First-principles data

Cu₃Al₂Se₄Br (#119) | HSE06+D3 | net magnetic moment μ 0.00 Bohr magnetons per atom
ZrReSi (P-62m) | DFT (r2SCAN) | net magnetic moment μ 0.00 Bohr magnetons per atom
SrHgO₂ (#166) | DFT (r2SCAN) | net magnetic moment μ 0.00 Bohr magnetons per atom
NiZrTe (#139) | r2SCAN+rVV10 | net magnetic moment μ 0.00 Bohr magnetons per atom
alpha-PbSnF₄ (#129) | r2SCAN+rVV10 | net magnetic moment μ 0.00 Bohr magnetons per atom
AcPd₂Ge₂ (#139) | DFT (r2SCAN) | net magnetic moment μ 0.00 Bohr magnetons per atom
YNbN₂Br₂ (#13) | r2SCAN+rVV10 | net magnetic moment μ 0.00 Bohr magnetons per atom
PbCrO₄ (#88) | r2SCAN+rVV10 | net magnetic moment μ 0.00 Bohr magnetons per atom
Cd₂SbO₂(PO₄) (#36) | DFT (r2SCAN) | net magnetic moment μ 0.00 Bohr magnetons per atom
TbNiGe (Pnma) | DFT (r2SCAN) (remark: 4f moments left out) | net magnetic moment μ 0.00 Bohr magnetons per atom
TbFe₂Si₂ (#139) | DFT (r2SCAN) (remark: 4f moments left out) | net magnetic moment μ 1.00 Bohr magnetons per atom
Be2PoTe (Pmc21) | r2SCAN+rVV10 | net magnetic moment μ 0.00 Bohr magnetons per atom
TiReP (#189) | DFT (r2SCAN) | net magnetic moment μ 0.00 Bohr magnetons per atom
PdTlPb (#216) | r2SCAN+rVV10 | net magnetic moment μ 0.00 Bohr magnetons per atom
BaAcTe₂ (#166) | DFT (r2SCAN) | net magnetic moment μ 0.00 Bohr magnetons per atom
LaTh2 (P6/mmm) | DFT (PBE) | net magnetic moment μ 0.00 Bohr magnetons per atom
Nd₃N₂SeBr (#62) | r2SCAN+rVV10 (remark: 4f moments left out) | net magnetic moment μ 0.00 Bohr magnetons per atom
CdP₂ (#33) | r2SCAN+rVV10 | net magnetic moment μ 0.00 Bohr magnetons per atom
Sr₂PdO₃ (#71) | r2SCAN+rVV10 | net magnetic moment μ 0.00 Bohr magnetons per atom
HoTcSi (#62) | DFT (r2SCAN) (remark: 4f moments left out) | net magnetic moment μ 0.00 Bohr magnetons per atom
AcNiGaGe₂ (#107) | DFT (r2SCAN) | net magnetic moment μ 0.00 Bohr magnetons per atom
K2MgSiTe4 (I-42m) | DFT (r2SCAN) | net magnetic moment μ 0.00 Bohr magnetons per atom
cubic antiperovskite Li₃OCl | r2SCAN+rVV10 | net magnetic moment μ 0.00 Bohr magnetons per atom
Tl2CdO2Cl4 (C2/m) | r2SCAN+rVV10 | net magnetic moment μ 0.00 Bohr magnetons per atom